First-principles data

We ran DD-RSH-CAM on a Sn-on-Sb substitution in cubic Al4 As1 Sb3 (space group P4̄3m, cubic) (ordered alloy) (remark: this method missed its lab check) and found that its lower limit of the stable charge states is -1 e.
When an Ir-on-Si substitution in 3C-SiC (space group F4̄3m, cubic) (total magnetic moment 0 μB for q = +1 and 1 μB for q = 0) is calculated with HISS (remark: the carrier changes its orbital on the way; such barriers missed their lab check, and real ones can be far lower), the electron capture barrier from Marcus theory (initial charge state +1) is 0.07 eV and the nonradiative hole capture barrier in the Marcus approximation, charge state 0 before capture is 2.41 eV.
When the reaction S-S + H2O → S-OH + H-S of one molecule with one S-S bond in GeS₂ (amorphous) (at one 2.05 Å bond picked for a low product, with the attacked S bonded to 2 S, and the leaving S to 1 S and 1 Ge at an angle of 98° to the bond) is calculated with r2SCAN on r2SCAN+rVV10 geometries (remark: not checked against measurements; a learned potential made the glass), the encounter complex energy relative to the infinitely separated molecule and glass is -0.26 eV.
When the splitting of surface-bound WF₆ into adsorbed WF₅ and one fluorine adatom on the silicon-terminated (112) face of tetragonal WSi₂ precovered with 7.2 hydrogen atoms per square nanometer (A = 1.24 nm²) is calculated with harmonic transition-state theory on rev-vdW-DF2 (remark: this method missed its lab check on clean surfaces' barriers; the layer rearranges into a higher form than its reference, and a lower one may exist; only an estimate, as no saddle converged; may be too fast, as any rise to the separated fragments isn't counted), the log10 k_fwd (s⁻¹) at 200 °C is 7.3, the log10 k_fwd (s⁻¹) at 300 °C is 8.1 and the log10 k_fwd (s⁻¹) at 400 °C is 8.7.
When a Si dangling bond (backed by two Si and one O) with P in place of the Si (charge -2; 0.5 Å into the Si from the interface; nearest its centre are P at 0.0 Å, Si at 2.2 Å and Si at 2.2 Å) in a stack of (001)Si/Al₂O₃ structure is calculated with PBEsol on HSE06 geometries (remark: atoms' shifts narrowly missed their lab check; one small model of the interface; includes a wider rearrangement of the stack; the defect has rebonded away from its first site), the defect-induced Si 2p core-level binding-energy shift without final-state effects, for an individual atom 3.9 Å from the defect centre is -0.33 eV and the defect-induced Si 2p core-level binding-energy shift without final-state effects, for an individual atom 4.0 Å from the defect centre is -0.33 eV.
We ran HSE06 on an O vacancy defect adjacent to a Ga-on-Ti substitution in rutile TiO₂ (space group P4₂/mnm, tetragonal) (charge 0, spin 1/2, about C1 symmetry, nucleus: O with 3 Ti at 1.86 to 2.01 Å, 2.01 Å from the atom with the most spin) (remark: the defect's images may have set the spin's place) and found that its oxygen-17 hyperfine interaction tensor eigenvalue closest to zero is 0.72 MHz, its principal component of A(¹⁷O) with the second-largest magnitude is 8.17 MHz, its ¹⁷O A-tensor eigenvalue of largest magnitude is 10.2 MHz and its core spin-polarisation contribution to A_iso(¹⁷O) is -1.31 MHz.
When 6-layer AbACaCAbABcBCaCAbA WS₂ (sites labeled bottom to top, uppercase for anions and lowercase for cations) is calculated with r2SCAN+rVV10 (remark: not checked against measurements), the E_VBM(Γ) − E_vac (top side) is -5.408 eV, the fraction of the VBM state localized on layer 1 from the bottom is 0.00 %, the fraction of the VBM state localized on layer 2 from the bottom is 2 %, the fraction of the VBM state localized on layer 3 from the bottom is 12 %, the fraction of the VBM state localized on layer 4 from the bottom is 31 % and the fraction of the VBM state localized on layer 5 from the bottom is 40 %.
When an unsupported (001) film with a thickness of 3.08 nm, made of tetragonal Pt2 Si1 (space group I4/mmm, tetragonal) (21 atomic layers, Si-terminated on both sides, T = 300 K, transport along [110]) is calculated with RPBE on rescaled r2SCAN geometries (remark: not checked against measurements), the Sharvin conductance per unit width with EF shifted by -0.2 eV is 16.1 G₀/nm, the Sharvin conductance per unit width with EF shifted by -0.1 eV is 14.8 G₀/nm, the Sharvin conductance per unit width with EF shifted by +0.1 eV is 14.5 G₀/nm and the Sharvin conductance per unit width with EF shifted by +0.2 eV is 14.4 G₀/nm.
When a F interstitial in hexagonal N6 Ta5 (space group P6₃/mcm, hexagonal) (ground-state configuration, F adjacent to 6 N and 2 Ta, F₂ gas as the F reservoir) is calculated with r2SCAN+rVV10 on rescaled r2SCAN geometries (remark: not checked against measurements; the real crystal is probably full of vacancies, unlike this ideal one), the E_sol (no ZPE) is -0.43 eV and the solution energy with zero-point vibrational energy (ZPVE) evaluated at the r2SCAN level is -0.39 eV.
When N interstitial migration in cubic C1 Ti1 (space group Fm3̄m, cubic) (lowest-energy state has N occupying a C site with that C displaced, N₂ partial pressure 1 bar, assuming dilute solution and no compound) is calculated with PBEsol + harmonic transition-state theory on rescaled r2SCAN geometries and vibrations (remark: not checked against measurements; the lowest interstitial has a host atom off its site, which may take a high barrier to reach; in the undisturbed crystal it would dissolve less, bind to vacancies much more strongly and perhaps move faster), the log10 permeability in atoms/(m·s) at 100 °C is -32.5, the log10 permeability in atoms/(m·s) at 400 °C is -10.0 and the log10 permeability in atoms/(m·s) at 800 °C is 0.5.
When an O atom (neighbours Ga at 1.89 Å (which has 4 O), In at 2.22 Å (6 O), Zn at 2.25 Å (5 O), In at 2.46 Å (6 O), In at 2.54 Å (4 O); 3.01 Å from the defect) at an O vacancy (charge 0; the missing O was bonded to 1 In, 1 Ga and 1 Zn; nearest metals In at 1.8 Å, Ga at 2.5 Å, Zn at 2.6 Å, Zn at 2.7 Å and In at 3.3 Å) in amorphous In-Ga-Zn oxide (In:Ga:Zn = 3:2:1) (1 eV broadening, energy scale calibrated to ZnO's measured peak) is calculated with LAK with a full core hole on r2SCAN geometries (remark: not checked against measurements; a learned potential made the glass; it may ionize in a larger cell), the O K-edge absorption intensity at the top of peak 1 of 4 (as a cross section) is 0.77 Mb, the O K-edge XAS peak cross-section (peak 2 of 4) is 0.85 Mb, the O K-edge absorption cross section at the 3rd of 4 peaks is 0.75 Mb and the σ_abs at the 4th of 4 O K-edge maxima is 0.54 Mb.
When the reaction Ni(dmap)2* → Ni(dmap)* + dmap* on Ni/Si-terminated NiSi(111) precovered with 10.4 O per nm² (1.54 nm² cell, dmap: 1-dimethylamino-2-propoxide) is calculated with harmonic transition-state theory on r2SCAN+rVV10//rev-vdW-DF2 (remark: the same calculation in rev-vdW-DF2 missed its lab check on clean surfaces' barriers; the layer has a lower arrangement that the search missed; the barrier may be far too high, as the path may not begin at the reactant's lowest pose; the surface itself rearranges; counts from the reactant's rearranged layer; the top may be too high, as its layer is in a higher form than the reactant's; may include a further rebuilding of the surface; a lower path may have been missed; any barrier to entering the layer is left out), the decadic logarithm of the reactive sticking coefficient at 300 °C in the absence of blocking by the layer is 0.0.
When a Si DB backed by three O atoms near the Si₀.₇₅Ge₀.₂₅(110)/SiO₂ interface, Si₀.₇₅Ge₀.₂₅ strained to Si (4.3 Å into the amorphous SiO2 from interface 2, total charge 0, reaction: Si-H + H′2 → Si-H′ + HH′) is calculated with HISS (remark: one path at one site in one model; the same calculation in HSE06 missed its lab check), the forward activation energy is 2.73 eV, the reverse activation energy is 2.63 eV and the total-energy change from initial to final state is 0.10 eV.
When a Ta-on-Hf substitution adjacent to an Al-on-Hf substitution in Hf1 O4 Zr1 (space group Pc, monoclinic) (polar orthorhombic phase, Hf and Zr in alternate (001) planes, charge 0, atom: O with 1 Al at 2.04 Å, 2 Zr at 2.16 to 2.40 Å and 1 Ta at 2.23 Å, 2.0 Å from the defect) is calculated with HSE06 ΔSCF on r2SCAN geometries (remark: such values missed their lab check), the O 1s XPS chemical shift vs. the equivalent site in the defect-free crystal is -0.25 eV and the O 1s core-level shift with respect to the site-averaged pristine bulk value is -0.02 eV.
When a normal Si–O bond near the SiO₂/SiC interface on the polar faces of the 4H polytype, in interface model 3 (0.2 Å into the amorphous SiO2 from interface 1, the Si face, (0001), of 4H-SiC against SiO2, total charge 0, reaction: Si-O + NH3 → Si-NH2 + H-O) is calculated with r²SCAN (remark: one path at one site in one model; the bonds that change differ from those named; not checked against measurements), the initial-state energy relative to the isolated neutral site and gas-phase NH₃ is -0.49 eV, the energy of the transition state with respect to the neutral site plus free NH₃ is 1.57 eV and the final-state energy relative to the isolated neutral site and gas-phase NH₃ is 0.49 eV.
We ran DD-r2SCAN + one-dimensional multiphonon theory with HSE06 coupling on a Mg-on-Ga substitution adjacent to a Li-on-Ga substitution in Ga1 N1 (total magnetic moment 2 μB for q = -1 and 1 μB for q = -2) (remark: the pair isn't bound at some charges; from an extrapolated curve; near or past the s-wave limit, so it only shows fast capture; such values missed their lab check badly, and real capture can be far faster) and found that its hole-capture cross section of the -2 charge state at 300 K, direct multiphonon process is 2.9e-14 cm².
We ran r2SCAN+rVV10 on r2SCAN geometries on one impact of a neutral 25 eV Ar atom on free-standing single-layer hexagonal BN (incident along the normal, on a line that passes 0.71 Å from B at the top and 0.73 Å from N at the top, slab at 0 K, at the moment of the greatest force on the projectile) (remark: not checked against measurements; one trajectory, not a mean) and found that its potential energy relative to the slab at rest and the projectile at infinity is 11.76 eV.
When the polar Pca2₁ phase of Hf₀.₇₅Zr₀.₂₅O₂ with 12.5 cat.% Sc and compensating vacancies on 3.12% of O sites (at zero stress, single quasirandom Hf₂₁Zr₇Sc₄O₆₂ supercell without domain walls, tensor axes: 1 long axis, 3 along P (P = 0 in fluorite)) is calculated with HSE06 (remark: not checked against measurements), the piezoelectric modulus e31 is -0.44 C/m2, the piezoelectric modulus e32 is -1.11 C/m2, the piezoelectric modulus e15 is -0.01 C/m2 and the piezoelectric modulus e24 is 0.58 C/m2.
We ran RPBE//r2SCAN+rVV10 on the removal of one surface atom as GeH2(g) on Ge(100)-(2×1):H (one H on each dimer atom) after adsorbing 0.8 HCl per nm² (cell area 1.28 nm²) (remark: not checked against measurements; a rebuilt layer, which a real surface needn't reach; an upper bound) and found that its removal energy of the most easily removed site found, with surface species providing any ligands is 2.63 eV.
When a substrate-free film of 7 cation layers cut parallel to (0001) from a wurtzite-type GaN crystal (P63mc) (2×2 periodicity with 3 × (OH⁻ on the positive-polarization face + H⁺ on the negative-polarization face), Al_Ga doping of 1 per 35 Å² cell in the outermost cation layer at the positive-polarization face) is calculated with r2SCAN+rVV10 (remark: not checked against measurements; sensitive to the arrangement of H), the E_vac offset change vs. undoped film (P+ face minus P− face) is -0.06 eV.
We ran HSE06 on r2SCAN+rVV10 geometries on HfO₂ (monoclinic, P21/c) with an S anion-site fraction of 1.56% (fully relaxed Hf₃₂O₆₃S supercell) (remark: not checked against measurements) and found that its energy of the highest filled state with respect to the polar Pca2_1 phase's, with the anions as the alignment reference is -0.04 eV and its conduction band minimum relative to that of the polar Pca21 phase (aligned at the anions) is -0.24 eV.
We ran LDA on rescaled PBEsol geometries on a foreign Co atom on the (111) crystal face of cubic Rh (space group Fm3̄m, cubic) (hcp-site cobalt adatoms on the 12.3 Å wide terraces of non-reconstructed vicinal (332), spaced 8.0 Å apart parallel to the close-packed B step with triangular microfacets) and found that its Co magnetic moment is 1.9 Bohr magnetons.
We ran DLPNO-CCSD(T)/CBS//B3LYP-D4 plus ωB97M-V/SMD solvation on Si-F hydrolysis of Si(SiH₃)₃-F by H2O (halogen-etched Si cluster model, aqueous) (no explicit water beyond the model, etchant concentration 1 mol·L⁻¹, direct mechanism, no adduct formed) (remark: this method missed its lab check) and found that its ΔG(separated reactants → reactant complex) at 25 °C is 17.5 kJ mol⁻¹, its ΔG(separated reactants → TS, 25 °C) for concerted Si–O formation, Si–F cleavage and H transfer is 140.7 kJ mol⁻¹ and its relative free energy of the product complex (PC) at 25 °C, with the sum of the isolated reactants set to zero is 37.3 kJ mol⁻¹.
We ran LAK on r2SCAN geometries on a Ga atom (bonded to 5 O; 3.82 Å from the defect) at an O vacancy with one H 3.4 Å away (charge -1; as H on metal; the missing O was bonded to 1 Ga and 2 Zn; the metals nearest to the vacant site are Zn at 1.6 Å, Zn at 1.7 Å, Zn at 2.1 Å, Zn at 2.2 Å and Zn at 3.3 Å) in amorphous multicomponent oxide with In, Ga and Zn cations in a mole ratio of 1:1:4 (remark: such values missed their lab check; a learned potential made the glass; it may ionize in a larger cell; metals trap two of the electrons, and in HSE06 such forms are almost never as stable as charge +1; includes a lasting rearrangement of the glass) and found that its ⁷¹Ga NMR quadrupolar coupling parameter C_Q is 11.2 MHz.